A boron-for-carbon substitution (B(C)) in zinc-blende tin monocarbide (25% B substitution) was studied in rSCAN (remark: doubtful), where its calculated widest gap near the Fermi level equals 0.412 eV.
A neutral fluorine vacancy defect (Vac(F)) in cubic calcium difluoride (CaF₂) (#225) (periodic cell with 48 atoms) was studied in DFT-PBEsol, where its calculated widest gap near the Fermi level equals 5.588 eV and its calculated gap between filled and empty levels equals 0.883 eV. As measured, undoped CaF2 (Fm-3m) has a band gap of 12.6 eV.
An indium-for-zirconium substitution (In(Zr)) (8-fold site) in tetragonal Zr₃GeO₈ (#121) (1 in every 6 substituted) was studied in DFT-PBEsol (remark: doubtful: the moment doesn't fit the electron count, so bands are partly filled on this k-mesh), where its calculated widest gap near the Fermi level equals 3.814 eV and its calculated gap between filled and empty levels equals 0.000 eV.
A neutral nitrogen vacancy defect (Vac(N)) in wurtzite aluminium nitride (#186) (periodic cell with 36 atoms) was studied in DFT (LDA) (remark: doubtful: the moment doesn't fit the electron count, so bands are partly filled on this k-mesh), where its calculated widest gap near the Fermi level equals 2.936 eV and its calculated gap between filled and empty levels equals 0.000 eV. As measured, undoped AlN (wurtzite, P63mc) has a band gap of 6.2 eV (298 K).